Computed values

Within r²SCAN, orthorhombic CdBaOS (Cmcm) is found to have a net magnetic moment of 0.00 μB/atom.
Within r²SCAN, orthorhombic IrFeKF₇ (Imma) is found to have a formation energy of -2.28 eV/atom.